* ordered In0.5Al0.5N (space group Pna21, #33), uniaxial [010] strain of +2%, laterally clamped: DFT (PBE) calculated bandgap energy 1.39 eV; vs experiment: In0.5Al0.5N (alloy, wurtzite, P63mc): optical gap = 2.56 eV (film, sputtered on sapphire, degenerate n-type 10^20-10^21 cm-3, Burstein-Moss shifted)
* SiC (space group P-6m2, #187), WC-type starting geometry: DFT (PBE) (remark: doubtful: it includes the strain energy of another functional's geometry) formation energy 1.03 eV/atom; vs experiment: SiC (phase not stated): formation enthalpy = -65.3 kJ/mol (298 K, marked uncertain)
* YSc2GaN4 (space group R3m): mBJ calculated Eg^dir 2.356 eV
* NaCrO2 (space group C2/m): rSCAN magnetic moment 0.00 μB/atom
* TiSnO4 (space group Pnc2, #30), -0.8% axial strain in the [010] direction: DFT (PBE) largest O–ligand distance in the first coordination shell 2.233 angstrom, mean ε_trans 0.293 %
* Au4InBi (space group R3), -3% uniaxial strain along [0001]: DFT (PBEsol) σ_uniaxial (tensile > 0) -2.000 GPa
* CoNi2Al3 (space group P4/mmm): r²SCAN+rVV10 calculated bandgap energy 0.00 eV
* Sc4InN5 (space group I4/mmm): DFT (PBE) (remark: doubtful: the gap is so narrow that the bands may be inverted) mh* (harmonic average over directions) 0.380 mₑ
* InS, two-dimensional structure, keeping the InSe lattice: WC (remark: without LO-TO splitting) highest-frequency Γ mode without LO–TO splitting 271 cm^-1
* ZrTi3NbN5 (space group I4mm, #107): DFT (LDA) DOS near EF (about ±0.2 eV) 0.385 states/eV per atom
* ordered Zr0.25Ti0.75S2 (space group P-4m2, #115): DFT (LDA) formation energy -1.41 eV/atom
* CoBrCl, two-dimensional structure, under an in-plane biaxial strain of +1.5%: DFT (r2SCAN) calculated bandgap energy 1.55 eV